Calculated properties

According to r²SCAN, TlIn (space group I4_1md) has an enthalpy of formation of 0.04 eV per atom.